First-principles data

O$_2$PdRb$_3$ in Pnnm, No. 58 was studied in r2SCAN+rVV10, where its a-axis hole effective mass equals 6.5 m0, its hole mass parallel to the c-axis equals 10 m0 and its hole effective mass along [010] equals 17 m0. C$_{17}$H$_{14}$N$_2$O$_3$ in P$\bar{1}$, No. 2 was studied in r2SCAN+rVV10, where its hole mass m$_h$ at 2° off the b-axis equals 2.9 m0 and its hole mass 18° off the ab-plane normal equals 28 m0. Ge$_2$Nb$_2$Ru$_3$ in R3m, No. 160 was studied in r2SCAN meta-GGA, where its effective hole mass parallel to the ab plane equals 0.45 m0 and its hole mass parallel to the c-axis equals 2.1 m0. Within r2SCAN+rVV10, C$_{10}$H$_{10}$Cl$_4$OTi$_2$ in P2$_1$/c, No. 14 is found to have a hole effective mass along [010] of 1.1 m0 and a hole effective mass at 2° from the a axis of 36 m0. F$_{11}$Mn$_6$O in Cm, No. 8 was studied in r2SCAN+U, where its hole effective mass at 10° from [101] equals 3.5 m0, its hole effective mass along [010] equals 6.7 m0 and its hole effective mass at 3° from [10$\bar{1}$] equals 8.1 m0. O$_3$PdRa$_2$ in Immm, No. 71 was studied in r2SCAN meta-GGA, where its hole effective mass along [010] equals 1.1 m0 and its a-axis hole effective mass equals 1.3 m0. Within r2SCAN+rVV10, Cl$_7$In$_3$Te in Cm, No. 8 is found to have a hole effective mass along [010] of 0.80 m0, a hole effective mass at 5° from the a axis of 1.9 m0 and a hole mass 5° off the ab-plane normal of 4.3 m0. Within r2SCAN+rVV10, C$_{24}$H$_{42}$As$_2$Cl$_2$Pd in P$\bar{1}$, No. 2 is found to have a hole effective mass at 3° from the a axis of 27 m0. BiC$_2$Cs$_2$O$_6$ in C2/m, No. 12 was studied in r2SCAN meta-GGA, where its hole effective mass along [010] equals 20 m0 and its hole effective mass at 9° from [10$\bar{1}$] equals 45 m0. Within r2SCAN+rVV10, sulfuric anhydride in P2$_1$/c, No. 14 is found to have a hole mass 4° off the ab-plane normal of 3.1 m0, a hole effective mass along [010] of 5.3 m0 and a hole effective mass at 4° from the a axis of 9.6 m0. CsF$_4$Rh in P$\bar{1}$, No. 2 was studied in r2SCAN meta-GGA, where its hole effective mass at 10° from [1$\bar{1}$$\bar{1}$] equals 18 m0 and its hole effective mass at 17° from [111] equals 20 m0. Within r2SCAN meta-GGA, Mg$_4$MnS$_5$ in C2/m, No. 12 is found to have a hole effective mass at 9° from [101] of 2.0 m0, a hole effective mass along [010] of 2.5 m0 and a hole effective mass at 11° from [10$\bar{1}$] of 5.5 m0. Within r2SCAN+U, Ca$_2$MnNiO$_6$ in P312, No. 149 is found to have an effective hole mass parallel to the ab plane of 10 m0 and a hole mass parallel to the c-axis of 2.0 m0. LaCm$_3$O$_4$Cl$_4$ in Amm2, No. 38 was studied in r2SCAN meta-GGA, where its a-axis hole effective mass equals 3.5 m0 and its hole effective mass along [010] equals 18 m0. Within r2SCAN meta-GGA, Ag$_3$F$_9$Ti in Cc, No. 9 is found to have a hole effective mass at 16° from [10$\bar{1}$] of 13 m0, a hole effective mass at 6° from [101] of 26 m0 and a hole effective mass along [010] of 40 m0. Within r2SCAN meta-GGA, B$_4$FKO$_6$ in Cc, No. 9 is found to have a hole effective mass along [010] of 4.1 m0 and a hole effective mass at 2° from the a axis of 12 m0. KAg2OsCl8 in P-1 was studied in r2SCAN+rVV10, where its hole effective mass at 6° from [110] equals 2.0 m0, its hole mass 6° off the ab-plane normal equals 3.7 m0 and its hole effective mass at 9° from [1$\bar{1}$0] equals 42 m0. Within r2SCAN+U, Ag2Ni3(HPO4)(PO4)2 in Ima2 is found to have a hole effective mass along [010] of 1.5 m0 and a hole mass parallel to the c-axis of 2.6 m0. H$_4$K$_2$Pt in P4$_2$/mnm, No. 136 was studied in r2SCAN meta-GGA, where its effective hole mass parallel to the ab plane equals 18 m0. Within r2SCAN meta-GGA, AgCuF$_8$Sr$_2$ in P$\bar{1}$, No. 2 is found to have a hole effective mass at 6° from [1$\bar{1}$0] of 10 m0 and a hole mass 9° off the ab-plane normal of 21 m0. Within r2SCAN+rVV10, alpha-TiNBr in Pmmn is found to have an a-axis hole effective mass of 0.21 m0 and a hole effective mass along [010] of 0.35 m0. C2H9AgN2O2 in P21/c was studied in r2SCAN+rVV10, where its hole mass parallel to the c-axis equals 0.48 m0 and its hole effective mass along a* equals 14 m0. Within r2SCAN meta-GGA, MgO$_8$P$_2$Sn in C2/m, No. 12 is found to have a hole effective mass along [010] of 1.3 m0, a hole effective mass at 10° from [101] of 3.6 m0 and a hole effective mass at 21° from [10$\bar{1}$] of 8.3 m0. Within r2SCAN+rVV10, Cl$_2$Cs$_2$I$_4$Ta in C2/m, No. 12 is found to have a hole effective mass along [010] of 3.5 m0, a hole effective mass at 15° from [101] of 5.7 m0 and a hole effective mass at 23° from [10$\bar{1}$] of 33 m0. CuGdS$_2$ in P2$_1$/c, No. 14 was studied in r2SCAN meta-GGA, where its hole effective mass at 7° from [101] equals 0.35 m0, its hole effective mass at 10° from [10$\bar{1}$] equals 1.3 m0 and its hole effective mass along [010] equals 1.9 m0. K$_4$O$_5$Ru in C2, No. 5 was studied in r2SCAN meta-GGA, where its hole effective mass along [010] equals 16 m0. Within r2SCAN+U, AuCoF$_5$ in C2/c, No. 15 is found to have a hole eff. mass (5° from c) of 5.1 m0, a m* of holes at 5° from the normal to (100) of 30 m0 and a hole effective mass along [010] of 42 m0. NaRbS$_3$Ti in Cmcm, No. 63 was studied in r2SCAN+rVV10, where its hole mass parallel to the c-axis equals 0.56 m0, its hole effective mass along [010] equals 1.7 m0 and its a-axis hole effective mass equals 11 m0. La3Al2CrO9 in P-3m1 was studied in r2SCAN+U, where its effective hole mass parallel to the ab plane equals 4.0 m0. Within r2SCAN meta-GGA, calcium azide in Fddd, No. 70 is found to have a hole effective mass along [010] of 2.2 m0 and an a-axis hole effective mass of 8.0 m0. Within r2SCAN+rVV10, Rb4NpPu3S8 in R-3m is found to have an effective hole mass parallel to the ab plane of 1.3 m0 and a hole mass parallel to the c-axis of 33 m0. Within r2SCAN meta-GGA, O$_{12}$Sc$_6$Se in R$\bar{3}$, No. 148 is found to have an effective hole mass parallel to the ab plane of 4.9 m0 and a hole mass parallel to the c-axis of 6.2 m0.